{"compound": "Zn2SnSiAs4", "space_group": "I-42m", "method": "HSE06 + SOC", "undoped conductivity over relaxation time (600 K) [×10¹⁸ per Ω m s]": 0.0047, "undoped conductivity over relaxation time (900 K) [×10¹⁸ per Ω m s]": 0.092}